DFT results

When Ir4Ni (space group R-3m) is calculated with PET-OMat-S (machine-learned potential), the Hill-averaged shear modulus GH is 179.4 GPa, the VRH Young's modulus is 449.2 GPa, the elastic stiffness coefficient c11 is 580.2 GPa, the elastic stiffness coefficient c12 is 180.9 GPa, the elastic stiffness coefficient c13 is 160.0 GPa and the elastic stiffness coefficient c33 is 559.0 GPa.